K2BiCPO7 [P21/m], +3% uniaxial strain along [100] by optB88-vdW (remark: doubtful) → m<sub>h</sub>* (harmonic average over directions) 1.462 m0
ZrGeSi<sub>2</sub>O<sub>8</sub> [P3m1] by AM05 → m<sub>h</sub>* (harmonic average over directions) 1.931 m0